First-principles data

Q: What does r²SCAN give for a carbon substitutional on oxygen (CO) in monoclinic HfO2 in No. 14 (on the O site with 3 Hf neighbours at a mean 2.08 Å, net spin 1 μB at charge +5 and 0 μB at charge +4) (remark: it has rearranged away from the named sites; one charge is never the lowest (negative U); from an extrapolated curve; such values missed their lab check)?
A: The Franck–Condon energy EFC in final charge state +5, from the ground-state geometry of initial charge state +4 is 2.88 eV.